DFT results

According to RPBE, Al substituting for Cu at the metastable form of the coincidence interface of Al-terminated θ-CuAl2(001) with N-terminated WC-type TaN(0001) (one antisite atom per 1.08 nm², matched at 3:15 surface cells, rotated by 15°, TaN strained by 0.1% and -3.7%) (remark: the same calculation in r2SCAN missed its lab check; an idealized interface, with no sites tried inside the TaN; the clean interface may be only metastable; a lower structure may exist; the fracture surfaces are metastable; the conductor would break within itself first) has a Rice–Wang strengthening energy per antisite atom on the CuAl2 fracture surface (positive if strengthening, negative if embrittling) of -0.01 eV.